Formula & Space group & Case & Theory & Surface energy [J/m²] \\
\hline
Ta5BN2 & R-3m & (0001) surface & r2SCAN & 2.33 \\
Fr2Te(110) & Pnma, orthorhombic & - & r²SCAN+rVV10 & 0.27 \\